Calculated properties

DFT-r2SCAN predicts that Zn4AuCa in Cmcm, orthorhombic has a colour CIELAB (L*) of 92, a colour CIELAB (a*) of -2, a colour CIELAB (b*) of 5 and a colour CIELAB (C*) of 6.

DFT-r2SCAN gives LaPdPtSi in P4/nmm an electrons per atom (filled shells, Pt 5d) of 9.0, a band centre from the Fermi level (filled shells, Pt 5d) of -3.38 eV, an electrons per atom (filled shells, Si 3p) of 2.7 and a band centre from the Fermi level (filled shells, Si 3p) of -3.83 eV.

r²SCAN+rVV10 predicts that C3H6AgClN4 in Pnma, orthorhombic has an electrons per atom (filled shells, H 1s) of 0.6, a band centre from the valence band top (filled shells, H 1s) of -5.97 eV, an electrons per atom (filled shells, Cl 3p) of 5.7 and a band centre from the valence band top (filled shells, Cl 3p) of -1.99 eV.

DFT-r2SCAN gives CoCaH4 in Cmcm, orthorhombic a nearest neighbours (Co–H) of 1.56 Å and a nearest neighbours (Ca–H) of 2.29 Å.

DFT-r2SCAN gives ZnY4N3 in P63/mmc, hexagonal a colour CIELAB (L*) of 54, a colour CIELAB (a*) of 1, a colour CIELAB (b*) of -7 and a colour CIELAB (C*) of 7.

DFT-r2SCAN predicts that Gd2B3C2 in Cmmm, orthorhombic has a resistivity times mean free path along worst axis of 24.6 ×10⁻¹⁶ Ω m².

DFT-r2SCAN gives Nb2BaK2O7 in I4/mmm, tetragonal a formation energy of -2.88 eV per atom.

DFT-r2SCAN gives In2AgMg6 in C2/m, monoclinic an elastic constant (C46) of 1.5 GPa.

DFT-r2SCAN gives Zr2As in P-62m, hexagonal a plasma frequency of 2.34 eV, a rms Fermi velocity of 2.46 ×10⁵ m/s, a resistivity times mean free path of 25.6 ×10⁻¹⁶ Ω m², a lowest plasma frequency of 2.03 eV, a highest plasma frequency of 2.47 eV and a resistivity times mean free path along best axis of 23.4 ×10⁻¹⁶ Ω m².

DFT-r2SCAN predicts that Pt2Pd4Ni in Cmmm, orthorhombic has a permittivity at 633 nm (ε1) of -20 and a permittivity at 633 nm (ε2) of 20.

DFT-r2SCAN gives ScCu4ZnAl2 in R-3m a permittivity at 633 nm (ε1) of -5.7 and a permittivity at 633 nm (ε2) of 15.

r²SCAN+rVV10 predicts that PdBaSb in I41md, tetragonal has a width of hyperbolic range of 0.00 eV and a mean interband ε2 from 800 to 2500 nm of 16.